r2SCAN meta-GGA gives SrIr2Al5 [Immm] a ΔH_f of -0.7 eV/atom.

r2SCAN+U+rVV10 gives CoAgF6 [No. 2] a separation of the two highest valence bands in the VBM spin channel of 0.57 eV.

r2SCAN meta-GGA gives Co2FeAl [Fm-3m] a plasma energy of 5.71 eV, an RMS Fermi velocity of 7.96 ×10⁵ m/s, a ρ_0λ product of 12.9 ×10⁻¹⁶ Ω m² and a degree of transport spin polarisation of 99 %.

r2SCAN meta-GGA predicts that Cu2RhSr [No. 160] has a shortest Rh–Cu distance of 2.47 angstrom, a minimum Cu–Cu interatomic distance of 2.49 angstrom and a shortest Sr–Cu distance of 2.88 angstrom.